Calculated properties

| Formula | Space group | Case | Method | Remark | Result |
|---|---|---|---|---|---|
| TlAgTe | Pnma | hydrogen interstitial defect (H_i) | DD-RSH-CAM | - | transition level (+/-) above Ev 0.76 eV; transition level (+/-) below Ec 0.31 eV |
| Cu2MgGeTe4 | I-42m | germanium-on-magnesium antisite (GeMg) | HSE06 | further charges may be stable | donor level (+/0) above Ev 0.25 eV; donor ionization energy (+/0) 0.63 eV |